DFT results

| Formula | Symmetry | Case | Functional | Remark | Result |
|---|---|---|---|---|---|
| YCoSn | Pnma | - | LDA | - | electronic DOS in a window of about ±0.4 eV centered on the Fermi energy 0.809 states/eV per atom |
| Ti3Ta3GeSi2 | P-62m | - | LDA+SOC | - | electronic DOS in a window of about ±0.4 eV centered on the Fermi energy 0.776 states/eV per atom |
| 1T-TiTe2 | P-3m1 | - | vdW-DF-cx | - | electronic DOS in a window of about ±0.4 eV centered on the Fermi energy 0.521 states/eV per atom |
| hexagonal In3NiRh2Mg3 | P-62m | Ni_Rh^{×} defect, supercell size: 27 atoms | LDA | - | electronic DOS in a window of about ±0.4 eV centered on the Fermi energy 0.484 states/eV per atom |
| MgHfPt14 | P4/mmm | neutral Pt vacancy (site 5 of 5), 32-atom cell | optB88-vdW | - | electronic DOS in a window of about ±0.4 eV centered on the Fermi energy 1.053 states/eV per atom |
| tetragonal AgRhBa2N | P4/mmm | - | optB88-vdW | - | electronic DOS in a window of about ±0.4 eV centered on the Fermi energy 0.430 states/eV per atom; G_H 28.76 GPa; VRH-averaged elastic modulus E 74.18 GPa; stiffness matrix element C11 95.58 GPa; stiffness matrix element C12 21.25 GPa; stiffness matrix element C13 26.83 GPa |
| hexagonal Rh6NbZr | P63/mmc | - | HSE06 | - | electronic DOS in a window of about ±0.4 eV centered on the Fermi energy 0.574 states/eV per atom |
| Hf4RhCu | P4/mmm | Au substituting for Cu, 1 in 4 | r2SCAN | - | electronic DOS in a window of about ±0.4 eV centered on the Fermi energy 0.624 states/eV per atom |
| SnTaZr2Se8 | - | V_Se^{×} defect (site 4 of 8) in a sheet, supercell size: 36 atoms | r²SCAN+SOC | - | electronic DOS in a window of about ±0.4 eV centered on the Fermi energy 0.201 states/eV per atom |
| tetragonal CaSr11 | P4/mmm | Sr_i^{×} defect, supercell size: 24 atoms | LDA | - | electronic DOS in a window of about ±0.4 eV centered on the Fermi energy 1.284 states/eV per atom |
| A15 trimolybdenum silicide | - | Pd_Si defect, substituted fraction x = 1/8 | rMS-RPBEl | - | electronic DOS in a window of about ±0.4 eV centered on the Fermi energy 0.476 states/eV per atom |
| monoclinic Ag7Pd2Ba3 | C2/m | - | r2SCAN | - | electronic DOS in a window of about ±0.4 eV centered on the Fermi energy 0.440 states/eV per atom |
| tetragonal V2LaSi2C | P4/mmm | - | MS1 | - | electronic DOS in a window of about ±0.4 eV centered on the Fermi energy 0.572 states/eV per atom |
| Ta4V5WC5 | P3m1 | Zr substituting for Ta (site 2 of 4), 25% Zr | WC | - | electronic DOS in a window of about ±0.4 eV centered on the Fermi energy 0.550 states/eV per atom |
| ScZrTe | P4/nmm | W substituting for Sc, 1 in 8 | HISS | - | electronic DOS in a window of about ±0.4 eV centered on the Fermi energy 0.500 states/eV per atom |
| trigonal WTaS2Te2 | P3m1 | - | r2SCAN | doubtful: the average over energy may be far from the value at the Fermi level itself, and can even change the other way | electronic DOS in a window of about ±0.4 eV centered on the Fermi energy 0.474 states/eV per atom |
| Ti3C2Si MAX phase | - | - | HSEsol | - | electronic DOS in a window of about ±0.4 eV centered on the Fermi energy 0.251 states/eV per atom |
| ScSi2 | C2/c | Lu substituting for Sc, 1 in 16 | PBEsol | - | electronic DOS in a window of about ±0.4 eV centered on the Fermi energy 0.395 states/eV per atom |
| VTi2Hf2Se10 | - | As_Se defect (next to 1 Hf and 2 Ti) in a sheet, 10% As substitution | LDA | - | electronic DOS in a window of about ±0.4 eV centered on the Fermi energy 0.466 states/eV per atom; spin polarization around the Fermi energy 3.25 %; net spin magnetisation per cell 0.205 Bohr magnetons; largest atomic spin magnetic moment 0.165 Bohr magnetons |
| trigonal Mo3ZrS6Te2 | P3m1 | Mo_Te^{×} defect (site 1 of 2), supercell size: 36 atoms | r²SCAN+rVV10 | - | electronic DOS in a window of about ±0.4 eV centered on the Fermi energy 0.366 states/eV per atom |
| monoclinic Sc3SbSe2 | C2/c | - | optB88-vdW | - | electronic DOS in a window of about ±0.4 eV centered on the Fermi energy 0.593 states/eV per atom |
| hexagonal Y4As3Te | P63/mmc | V_As^{×} defect (site 1 of 2), supercell size: 48 atoms | r2SCAN | - | electronic DOS in a window of about ±0.4 eV centered on the Fermi energy 0.299 states/eV per atom |
| tetragonal Pd4NiCu5Rh2 | I4mm | - | PBEsol | - | electronic DOS in a window of about ±0.4 eV centered on the Fermi energy 1.081 states/eV per atom; spin polarization around the Fermi energy -6.76 %; largest atomic spin magnetic moment 0.631 Bohr magnetons; energy relative to the composition-weighted average of RhNi3Pd2 and RhCu3Pd2 in their P4/mmm forms -9.199 meV per atom |
| hexagonal Y5Ge3 | P63/mcm | - | vdW-DF | - | electronic DOS in a window of about ±0.4 eV centered on the Fermi energy 0.618 states/eV per atom |